First-principles data

Hf2Sn2S3Se5 (P3m1), neutral Hf vacancy (next to 6 Se), 36-atom cell
functional: r²SCAN+D3(BJ)
average outward relaxation of the first-neighbor shell around the defect: -0.128 angstrom
largest displacement of a host atom: 0.187 angstrom

Rh₇Ni (Fm3̄m, #225), zinc atom occupying a nickel lattice site, 1/4 substitution
functional: DFT-PBEsol
a-axis length: 7.519 angstrom
mean distance between the dopant and its 12 nearest neighbours: 2.683 angstrom
per-atom volume change ΔV/V0: 0.530 %

Hf₆Zr₂N (Fm3̄m, #225), (111) facet, 10.3 Å thick film
functional: DFT-r2SCAN
surface energy γ: 1.87 J m⁻²

Sr₂Ir₃PtGa₄ (P4̄m2, #115), neutral platinum-on-gallium antisite defect (site 1 of 3), 30-atom supercell, referenced to the pure elements
functional: DFT-r2SCAN
formation energy: 1.07 eV

Y₃ScO₆ (R3̄, #148), iridium atom occupying a scandium lattice site (site 1 of 2), 1/4 substitution
functional: M06-SX
calculated largest gap near EF: 4.585 eV
calculated energy separation between the highest filled and lowest empty states: 4.585 eV

NdY3S6 (P21/m)
functional: SOGGA
magnetic moment: 0.30 Bohr magnetons per atom

scheelite-type BaMoO₄ (I4₁/a, #88), cobalt atom occupying a molybdenum lattice site, 1/4 substitution
functional: DFT-HSE06
substitution energy E_sub: 8.84 eV

Sc₅RhAu₄ (P4/mmm, #123), (110) facet, 4.7 Å thick film
functional: DFT-r2SCAN
surface energy γ: 1.22 J m⁻²